{"compound": "tetragonal Pt8Ga", "space_group": "I4/mmm", "method": "r2SCAN meta-GGA", "cell length a [angstrom]": 8.309, "lattice parameter c [angstrom]": 3.942, "ρ [g cm⁻³]": 19.90, "nearest-neighbor distance averaged over all atoms [angstrom]": 2.728, "minimum interatomic distance [angstrom]": 2.714}
{"compound": "tetragonal Hf2VZn", "space_group": "P4/mmm", "method": "DFT (PBEsol)", "cell length a [angstrom]": 3.267, "lattice parameter c [angstrom]": 6.487, "ρ [g cm⁻³]": 11.35, "nearest-neighbor distance averaged over all atoms [angstrom]": 2.808, "minimum interatomic distance [angstrom]": 2.792}
{"compound": "InAl6P7", "space_group": "I-4m2", "system": "Si substituting for P (site 1 of 4), 1 in 14", "method": "r2SCAN meta-GGA", "cell length a [angstrom]": 3.903, "lattice parameter c [angstrom]": 39.41, "⟨dNN⟩ (dopant site, 4-fold coordination) [angstrom]": 2.452, "relative change in volume per atom [%]": 1.024}
{"compound": "Ag3BiSe4", "space_group": "C2/m", "system": "S substituting for Se (next to 4 Ag and 2 Bi), 1 in 16", "method": "r2SCAN meta-GGA", "cell length a [angstrom]": 11.00, "lattice parameter b [angstrom]": 8.064, "lattice parameter c [angstrom]": 4.167, "⟨dNN⟩ (dopant site, 6-fold coordination) [angstrom]": 2.789, "relative change in volume per atom [%]": -0.861}
{"compound": "trigonal La3Pt9ZnB2", "space_group": "P-3m1", "system": "N replacing B, site fraction 1/4", "method": "r2SCAN meta-GGA", "cell length a [angstrom]": 5.810, "lattice parameter c [angstrom]": 9.334, "⟨dNN⟩ (dopant site, 6-fold coordination) [angstrom]": 2.207, "relative change in volume per atom [%]": 0.293}
{"compound": "monoclinic Sn5Ge5Si6", "space_group": "Cm", "system": "Sb replacing Ge (site 2 of 5), 10% Sb-doped", "method": "r2SCAN meta-GGA", "cell length a [angstrom]": 28.14, "lattice parameter b [angstrom]": 4.186, "lattice parameter c [angstrom]": 7.212, "⟨dNN⟩ (dopant site, 4-fold coordination) [angstrom]": 2.679, "relative change in volume per atom [%]": 1.841}
{"compound": "wurtzite-stannite Cu2ZnSiSe4", "system": "Ca replacing Cu, site fraction 1/8", "method": "r2SCAN meta-GGA", "cell length a [angstrom]": 7.911, "lattice parameter b [angstrom]": 6.893, "lattice parameter c [angstrom]": 6.466, "⟨dNN⟩ (dopant site, 4-fold coordination) [angstrom]": 2.776, "relative change in volume per atom [%]": 4.296}
{"compound": "anatase TiO2", "space_group": "I41/amd", "system": "Pt substituting for Ti, 1 in 10", "method": "r2SCAN meta-GGA", "cell length a [angstrom]": 3.805, "lattice parameter c [angstrom]": 9.527, "⟨dNN⟩ (dopant site, 6-fold coordination) [angstrom]": 1.990, "relative change in volume per atom [%]": 0.846}